Simulation summary

[DFT-r2SCAN] YCo₆ [Pnnm]: magnetic moment = 1.44 μB per atom
[r2SCAN+rVV10] LiSrBi [P63/mmc]: magnetic moment = 0.00 μB per atom
[DFT-r2SCAN] Gd3Cu4Ge4 [Immm] (remark: the magnetic order is undecided): magnetic moment = 0.00 μB per atom
[r2SCAN+rVV10] Gd₂SnS₅ [Pbam]: magnetic moment = 0.00 μB per atom
[r2SCAN+rVV10] Rb₄Sn₃I₁₂ [R3̄]: magnetic moment = 0.00 μB per atom
[r2SCAN+D4] SiI₂Br [C2/m]: magnetic moment = 0.00 μB per atom
[DFT-r2SCAN] Mg₃TeS₂ [P6₁]: magnetic moment = 0.00 μB per atom
[HSE06+D3] C₄N₄Te₄ [C2/m]: magnetic moment = 0.00 μB per atom
[r2SCAN+rVV10] CsOsTeO₆ [P4₁22]: magnetic moment = 0.00 μB per atom
[r2SCAN+rVV10] Cs2CuHg2O4 [P-1]: magnetic moment = 0.00 μB per atom
[DFT-PBEsol] PdCuSn [I4/mmm]: magnetic moment = 0.00 μB per atom
[r2SCANh] CsAlTiO₄ [F4̄3m]: magnetic moment = 0.00 μB per atom
[DFT-r2SCAN] U₄Os₇Ge₆ [Im3̄m]: magnetic moment = 0.43 μB per atom
[r2SCAN+rVV10] CoMnMoO6 [P42nm]: magnetic moment = 0.00 μB per atom
[DFT-PBE] Li2BeCl4 [Ama2]: magnetic moment = 0.00 μB per atom
[DFT-r2SCAN] BaAg2Sc2S5 [P4/mmm]: magnetic moment = 0.00 μB per atom